We ran RPBE on Cl diffusion along the Σ13 (431)[-111] symmetric tilt grain boundary in fcc Cu (remark: the same calculation in r2SCAN missed its lab check; may depend on the cell's width) and found that its energy barrier for Cl interstitial or interstitialcy migration along [-111] is 1.30 eV.